Au2Al [Cmc21] by SevenNet-l3i5 (machine-learned potential) => average volume per atom 17 A^3/atom
tetragonal FeIrPt6 (100) [I4/mmm, #139], t_film = 9.6 Å by HISS (remark: doubtful) => WF 5.5 eV
W3Al8, (100) surface slab, ~13 Å thick ({320} of the parent tetragonal lattice), outermost Al replaced by Co by PBEsol+DMFT => calculated electronic band gap 0.0 eV
trigonal Ta2WSe4Te2 [P3m1, #156], neutral interstitial boron atom, 36 atoms/cell by r2SCAN+rVV10 => largest displacement magnitude among host-lattice atoms 0.255 Å
monoclinic ZrTaC2 [C2/m, #12] by r2SCAN => electronic density of states near the Fermi level (within about 0.4 eV) 0.253 states/eV per atom
tetragonal ordered Sc3Cu2Al0.5In0.5 [I4/mmm, #139] by r2SCAN => average volume per atom 18 A^3/atom
tetragonal Fe3Co2Pd [P4/mmm, #123] by PET-OMat-S (machine-learned potential) (remark: without LO-TO splitting) => highest optical phonon frequency at Γ 260 cm⁻¹
rhombohedral Mg3Hf2 (11-20) [R-3m, #166], t_film = 11.1 Å by r2SCAN => WF 3.4 eV